r²SCAN run on TlV3S6 in Cm finished: calculated E_gap = 0.00 eV
r²SCAN run on RaAcS2 in I41/amd finished: calculated E_gap = 0.00 eV
r2SCAN+rVV10 run on Na3ErI6 in C2 (remark: 4f levels left out) finished: calculated E_gap = 3.80 eV
r2SCAN+rVV10 run on Rb6C32Te9 in Pmm2 finished: calculated E_gap = 0.00 eV
r2SCAN+rVV10 run on RbHf6Si6Sb4Te2 in I4/mmm finished: calculated E_gap = 0.00 eV
HSE run on Ca4BiO6 in R3 finished: calculated E_gap = 1.70 eV
HSE run on NaBiTeS in F-43m finished: calculated E_gap = 1.96 eV
HSE run on KLiO in P4/nmm finished: calculated E_gap = 5.04 eV
r2SCANh run on Zn8Ge6IrNbO24 in P-1 finished: calculated E_gap = 2.16 eV
r²SCAN run on TcRu3O in P-3m1 finished: calculated E_gap = 0.00 eV
HSE run on SrMgB2O5 in P21/c finished: calculated E_gap = 7.22 eV
HSE run on BaLu2O4 in Pnma finished: calculated E_gap = 4.69 eV